Simulation summary

Mg-doped wurtzite ZnO with Mg on 4.17% of cation sites, σ = 0, single SQS configuration, Zn₄₆Mg₂O₄₈ by r²SCAN+rVV10 (remark: not checked against measurements) -> lattice constant a 3.227 Å, lattice constant c 5.193 Å
La-doped wurtzite GaN with La on 8.33% of cation sites, (0001) film, εxx = εyy = -2%, single SQS cell (Ga₄₄La₄N₄₈) by r²SCAN+rVV10 (remark: not checked against measurements) -> lattice constant a 3.183 Å, lattice constant c 5.316 Å
Sc-doped wurtzite GaN with Sc on 16.7% of cation sites, (0001) film, εxx = εyy = -2%, single SQS cell (Ga₄₀Sc₈N₄₈) by r2SCAN meta-GGA (remark: not checked against measurements) -> lattice constant a 3.177 Å, lattice constant c 5.282 Å
silicon-doped zinc blende GaN, 6.25% of cation sites, with vacancy compensation on 2.08% of cation sites, σ = 0, single SQS configuration, Ga₄₄Si₃N₄₈ by r²SCAN+rVV10 (remark: not checked against measurements) -> lattice constant a 4.467 Å